Task: estimate the r2SCAN result for an In atom (neighbours O at 2.04, 2.09, 2.12 and 2.23 Å; nearest metal Ga at 2.95 Å; 2.37 Å from the defect) at an O vacancy (charge +1; the missing O was bonded to 1 In, 1 Ga and 1 Zn; nearest metals Ga at 1.7 Å, Zn at 2.1 Å, In at 2.4 Å, Zn at 3.0 Å and Ga at 3.5 Å) in non-crystalline InGaZnO4 (remark: not checked against measurements; a learned potential made the glass; this method's Ga and In couplings were 30 to 70% too small in two measured radicals; the isotropic part lacks core polarization; this form is never the stable one in HSE06).
Answer: isotropic hyperfine constant A_iso of ¹¹⁵In 185 MHz, smallest-magnitude principal value of the ¹¹⁵In hyperfine tensor 169 MHz, intermediate-magnitude principal value of the ¹¹⁵In hyperfine tensor 173 MHz and largest-magnitude eigenvalue of the In-115 hyperfine matrix 211 MHz

Task: estimate the r2SCAN result for an In atom (neighbours O at 2.09, 2.16, 2.17 and 2.17 Å; nearest metal Zn at 2.99 Å; 1.67 Å from the defect) with the most spin in its sphere at an O vacancy (charge +1; the missing O was bonded to 2 In and 2 Zn; nearest metals In at 1.7 Å, Zn at 2.2 Å, Zn at 2.5 Å, In at 2.6 Å and Zn at 2.9 Å) in amorphous In-Zn oxide (In:Zn = 1:2) (remark: not checked against measurements; a learned potential made the glass; it may ionize in a larger cell; this method's Ga and In couplings were 30 to 70% too small in two measured radicals; the isotropic part lacks core polarization; this form is never the stable one in HSE06).
Answer: isotropic hyperfine constant A_iso of ¹¹⁵In 2645 MHz, smallest-magnitude principal value of the ¹¹⁵In hyperfine tensor 2559 MHz, intermediate-magnitude principal value of the ¹¹⁵In hyperfine tensor 2561 MHz and largest-magnitude eigenvalue of the In-115 hyperfine matrix 2814 MHz

Q: What does r2SCAN give for an In atom (neighbours O at 2.05, 2.06, 2.15, 2.20 and 2.33 Å; nearest metal Ga at 3.17 Å; 5.07 Å from the defect) at an O vacancy (charge +1; the missing O was bonded to 2 Ga and 1 Zn; nearest metals Ga at 1.8 Å, Ga at 1.9 Å, Zn at 2.7 Å, Ga at 3.5 Å and Zn at 3.6 Å) in non-crystalline In–Ga–Zn oxide with [In]:[Ga]:[Zn] = 1:3:2 (remark: not checked against measurements; a learned potential made the glass; this method's Ga and In couplings were 30 to 70% too small in two measured radicals; the isotropic part lacks core polarization; this form is never the stable one in HSE06)?
A: The isotropic hyperfine constant A_iso of ¹¹⁵In is 72.8 MHz, the smallest-magnitude principal value of the ¹¹⁵In hyperfine tensor is 68.4 MHz, the intermediate-magnitude principal value of the ¹¹⁵In hyperfine tensor is 68.9 MHz and the largest-magnitude eigenvalue of the In-115 hyperfine matrix is 81.1 MHz.

Q: What does LAK on r²SCAN geometries give for an In atom (neighbours O at 2.07, 2.07, 2.13, 2.22, 2.40 and 2.47 Å; nearest metal Ga at 3.11 Å; 4.64 Å from the defect) at an O vacancy (charge +1; the missing O was bonded to 1 In and 2 Ga; nearest metals Ga at 1.6 Å, Ga at 2.8 Å, In at 2.8 Å, In at 2.9 Å and Zn at 3.2 Å) in non-crystalline In–Ga–Zn oxide with [In]:[Ga]:[Zn] = 1:2:1 (remark: not checked against measurements; a learned potential made the glass; the isotropic part lacks core polarization; this form is never the stable one in HSE06)?
A: The isotropic hyperfine constant A_iso of ¹¹⁵In is 119 MHz, the smallest-magnitude principal value of the ¹¹⁵In hyperfine tensor is 118 MHz, the intermediate-magnitude principal value of the ¹¹⁵In hyperfine tensor is 118 MHz and the largest-magnitude eigenvalue of the In-115 hyperfine matrix is 120 MHz.

Q: What does LAK on r²SCAN geometries give for an In atom (neighbours O at 2.05, 2.08, 2.14, 2.17 and 2.19 Å; nearest metal In at 3.36 Å; 5.17 Å from the defect) at an O vacancy (charge +1; the missing O was bonded to 1 In, 1 Ga and 2 Zn; nearest metals Ga at 1.8 Å, In at 2.0 Å, Zn at 2.6 Å, Zn at 2.8 Å and Zn at 2.9 Å) in non-crystalline In–Ga–Zn oxide with [In]:[Ga]:[Zn] = 3:1:2 (remark: not checked against measurements; a learned potential made the glass; the structure isn't a minimum in HSE06; the isotropic part lacks core polarization; this form is never the stable one in HSE06)?
A: The isotropic hyperfine constant A_iso of ¹¹⁵In is 54.2 MHz, the smallest-magnitude principal value of the ¹¹⁵In hyperfine tensor is 51.2 MHz, the intermediate-magnitude principal value of the ¹¹⁵In hyperfine tensor is 51.6 MHz and the largest-magnitude eigenvalue of the In-115 hyperfine matrix is 59.9 MHz.

Q: What does r2SCAN give for an In atom (neighbours O at 1.99, 2.04 and 2.10 Å; nearest metal Ga at 2.82 Å; 2.17 Å from the defect) with the most spin in its sphere at an O vacancy (charge +1; the missing O was bonded to 1 In and 2 Ga; nearest metals Ga at 1.5 Å, Ga at 2.1 Å, In at 2.2 Å, Ga at 3.4 Å and Ga at 3.4 Å) in amorphous In-Ga-O with In:Ga = 1:2 (remark: not checked against measurements; a learned potential made the glass; this method's Ga and In couplings were 30 to 70% too small in two measured radicals; the isotropic part lacks core polarization; this form is never the stable one in HSE06)?
A: The isotropic hyperfine constant A_iso of ¹¹⁵In is 1585 MHz, the smallest-magnitude principal value of the ¹¹⁵In hyperfine tensor is 1489 MHz, the intermediate-magnitude principal value of the ¹¹⁵In hyperfine tensor is 1492 MHz and the largest-magnitude eigenvalue of the In-115 hyperfine matrix is 1774 MHz.

Q: What does HSE06 on r²SCAN geometries give for an In atom (neighbours O at 2.17, 2.19, 2.19, 2.27, 2.29 and 2.33 Å; nearest metal Zn at 2.89 Å; 4.27 Å from the defect) at an O vacancy (charge +1; the missing O was bonded to 3 In; nearest metals In at 1.8 Å, In at 2.3 Å, In at 2.7 Å, In at 3.8 Å and In at 3.9 Å) in amorphous In-Ga-Zn oxide (In:Ga:Zn = 4:1:1) (remark: not checked against measurements; a learned potential made the glass; it may ionize in a larger cell; this method's Ga and In couplings were 30 to 70% too small in two measured radicals; the isotropic part lacks core polarization; this form is never the stable one in HSE06)?
A: The isotropic hyperfine constant A_iso of ¹¹⁵In is 255 MHz, the smallest-magnitude principal value of the ¹¹⁵In hyperfine tensor is 253 MHz, the intermediate-magnitude principal value of the ¹¹⁵In hyperfine tensor is 253 MHz and the largest-magnitude eigenvalue of the In-115 hyperfine matrix is 259 MHz.

Q: What does HSE06 on r²SCAN geometries give for an In atom (neighbours O at 2.11, 2.16, 2.21, 2.24, 2.27 and 2.30 Å; nearest metal Zn at 3.17 Å; 4.74 Å from the defect) at an O vacancy holding one H (charge 0; as H on metal; the missing O was bonded to 3 In and 1 Zn; nearest metals In at 1.8 Å, Zn at 2.1 Å, In at 2.2 Å, In at 2.4 Å and Ga at 3.3 Å) in non-crystalline In–Ga–Zn oxide with [In]:[Ga]:[Zn] = 2:1:1 (remark: not checked against measurements; a learned potential made the glass; it may ionize in a larger cell; this method's Ga and In couplings were 30 to 70% too small in two measured radicals; the isotropic part lacks core polarization; this form is never the stable one in HSE06)?
A: The isotropic hyperfine constant A_iso of ¹¹⁵In is 42.3 MHz, the smallest-magnitude principal value of the ¹¹⁵In hyperfine tensor is 41.4 MHz, the intermediate-magnitude principal value of the ¹¹⁵In hyperfine tensor is 42.6 MHz and the largest-magnitude eigenvalue of the In-115 hyperfine matrix is 42.9 MHz.